Computed values

formula	symmetry	system	functional	energy of substitution [eV]
ordered Sn0.25Si0.25Ge0.5	P-4m2, No. 115	Ga replacing Si (site 2 of 2), 1 out of 6	r2SCAN	-0.15